1. interstitial H near the interface of amorphous SiO2 on β-Ga2O3(-201), 1.6 Å into the amorphous SiO2 from interface 2, bonded to 1 O at charge +1, bonded to 1 Ga at charge -1: DFT-r2SCAN (remark: one site in one model; shallow levels aren't counted; its depth differs with its charge) stable charge across the gap of β-Ga2O3 1 e
2. Ga vacancy with added 3 H near the interface of amorphous Al2O3 on β-Ga2O3(-201), 2.3 Å from interface 1 on the β-Ga₂O₃ side: HISS (remark: one site in one model; shallow levels aren't counted) stable charge across the gap of β-Ga2O3 0.00 e